Q: What does r²SCAN+SOC give for Sc substituting for Cu in L10 AuCu [P4/mmm] (1 in 16)?
A: The mean density of states in a window of roughly ±0.4 eV centred on EF is 0.303 states/eV per atom.

Q: What does HSE give for substitutional Fe on the Mo site (FeMo) in A15 Mo3Al [Pm-3n, cubic] (8.33% Fe substitution)?
A: The mean density of states in a window of roughly ±0.4 eV centred on EF is 0.405 states/eV per atom.

Task: estimate the DFT-LDA result for Fe9O10 [P-1] (remark: not the ground state).
Answer: mean density of states in a window of roughly ±0.4 eV centred on EF 0.783 states/eV per atom, spin polarization near the Fermi level -47.32 % and highest spin moment of any atom 3.656 Bohr magnetons

Task: estimate the GGA-PBEsol result for a neutral Ni-on-Ta antisite (NiTa) in TaNiGe [P-62m, hexagonal] (27-atom supercell).
Answer: mean density of states in a window of roughly ±0.4 eV centred on EF 0.672 states/eV per atom

Task: estimate the HSE result for Ti11PbAu4 [I41/amd] (far pair).
Answer: mean density of states in a window of roughly ±0.4 eV centred on EF 0.659 states/eV per atom

Q: What does BEEF-vdW give for CaZn2Si2 [I4/mmm, tetragonal]?
A: The mean density of states in a window of roughly ±0.4 eV centred on EF is 0.226 states/eV per atom.

Task: estimate the SOGGA11 result for Mg4YAu5 [P4/mmm].
Answer: mean density of states in a window of roughly ±0.4 eV centred on EF 0.370 states/eV per atom

Task: estimate the HSE result for a neutral Ir monovacancy (VIr) in MgScIrPt [P4mm, tetragonal] (32-atom supercell).
Answer: mean density of states in a window of roughly ±0.4 eV centred on EF 0.235 states/eV per atom

Q: What does optPBE-vdW give for substitutional Cu on the Ir site (CuIr) in MgIrGe [P4/nmm, tetragonal] (site fraction 1/8)?
A: The mean density of states in a window of roughly ±0.4 eV centred on EF is 0.437 states/eV per atom.

Q: What does r²SCAN+SOC give for a neutral Pt monovacancy (VPt) (site 1 of 4) in Pt2Cu [P3m1, trigonal] (36-atom supercell)?
A: The mean density of states in a window of roughly ±0.4 eV centred on EF is 0.775 states/eV per atom.

Q: What does r²SCAN give for a neutral Sn monovacancy (VSn) in LaSnSe [I4/mmm, tetragonal] (30-atom supercell)?
A: The mean density of states in a window of roughly ±0.4 eV centred on EF is 0.495 states/eV per atom.

Task: estimate the DFT-LDA result for a neutral Sc monovacancy (VSc) (site 3 of 3) in Sc5O2 [P-1, triclinic] (28-atom supercell).
Answer: mean density of states in a window of roughly ±0.4 eV centred on EF 1.080 states/eV per atom

Q: What does r²SCAN+SOC give for Sc4PtCu2Ga [R-3m]?
A: The mean density of states in a window of roughly ±0.4 eV centred on EF is 0.605 states/eV per atom.

Q: What does GGA-PBEsol give for Ga substituting for Al in CrCuAl [P4/nmm] (1 in 8)?
A: The mean density of states in a window of roughly ±0.4 eV centred on EF is 0.465 states/eV per atom.

Task: estimate the r²SCAN result for substitutional Pt on the Ni site (PtNi) in orthorhombic nickel diselenide (site fraction 1/8).
Answer: mean density of states in a window of roughly ±0.4 eV centred on EF 0.641 states/eV per atom

Q: What does TM give for Ti2SiGe3 [C222, orthorhombic]?
A: The mean density of states in a window of roughly ±0.4 eV centred on EF is 0.385 states/eV per atom.

Q: What does r²SCAN give for Pb substituting for Si (4-fold site) in CaNiSi2 [C2/c] (1 in 16)?
A: The mean density of states in a window of roughly ±0.4 eV centred on EF is 0.394 states/eV per atom.

Q: What does BLYP give for BaHg2AlGe [C2, monoclinic]?
A: The mean density of states in a window of roughly ±0.4 eV centred on EF is 0.307 states/eV per atom.

Q: What does GGA-PBEsol give for a neutral Au-on-Zn antisite (AuZn) in Au2Zn2In [I4/mmm, tetragonal] (25-atom supercell)?
A: The mean density of states in a window of roughly ±0.4 eV centred on EF is 0.324 states/eV per atom.

Q: What does MS-B86bl give for Ti2MoAl2 [P-1, triclinic]?
A: The mean density of states in a window of roughly ±0.4 eV centred on EF is 0.707 states/eV per atom.

Task: estimate the optB88-vdW result for a neutral H interstitial defect (H_i) in La2Ir4Sn3Ge [P-4m2, tetragonal] (30-atom supercell).
Answer: mean density of states in a window of roughly ±0.4 eV centred on EF 0.520 states/eV per atom

Q: What does r²SCAN give for a neutral Zr vacancy (site 1 of 2) in Zr2O [P312] (36-atom cell)?
A: The mean density of states in a window of roughly ±0.4 eV centred on EF is 0.435 states/eV per atom.

Task: estimate the r²SCAN+SOC result for substitutional Sc on the Ca site (ScCa) in CaZnPtGe2 [I-4m2, tetragonal] (site fraction 1/5).
Answer: mean density of states in a window of roughly ±0.4 eV centred on EF 0.283 states/eV per atom

Q: What does optB86b-vdW give for LaNiRuGe2 [I-4m2, tetragonal]?
A: The mean density of states in a window of roughly ±0.4 eV centred on EF is 0.668 states/eV per atom.

Q: What does HSE give for Mg2Nb16C9 [C2/m, monoclinic] (dopants close together)?
A: The mean density of states in a window of roughly ±0.4 eV centred on EF is 0.385 states/eV per atom.

Task: estimate the r²SCAN result for a neutral Ga-on-Sn antisite (GaSn) in Y6GaSn2 [P-62m, hexagonal] (27-atom supercell).
Answer: mean density of states in a window of roughly ±0.4 eV centred on EF 1.207 states/eV per atom

Task: estimate the r²SCAN+D3(BJ) result for a neutral Ti vacancy (next to 3 N) in Ti4BN2 [Cmcm] (42-atom cell).
Answer: mean density of states in a window of roughly ±0.4 eV centred on EF 0.474 states/eV per atom

Task: estimate the HSE result for Sr4GaSi3 [Pmm2, orthorhombic] (remark: doubtful: the average over energy may be far from the value at the Fermi level itself, and can even change the other way).
Answer: mean density of states in a window of roughly ±0.4 eV centred on EF 0.257 states/eV per atom

Task: estimate the r²SCAN result for W5CrN6 [P3m1, trigonal].
Answer: mean density of states in a window of roughly ±0.4 eV centred on EF 0.550 states/eV per atom, spin polarization near the Fermi level 3.55 % and highest spin moment of any atom 1.802 Bohr magnetons

Q: What does HSE give for a neutral O interstitial defect (O_i) in Co5Se8 [I-4m2, tetragonal] (26-atom supercell)?
A: The mean density of states in a window of roughly ±0.4 eV centred on EF is 0.282 states/eV per atom.

Q: What does r²SCAN+rVV10 give for a neutral Sc monovacancy (VSc) in Sc2Co3Si [P63/mmc, hexagonal] (36-atom supercell)?
A: The mean density of states in a window of roughly ±0.4 eV centred on EF is 1.016 states/eV per atom.

Q: What does rVV10 give for Cl substituting for S (next to 2 Mo and 1 V) in ZrMo2VS8 [Pmm2] (1 in 16)?
A: The mean density of states in a window of roughly ±0.4 eV centred on EF is 0.482 states/eV per atom.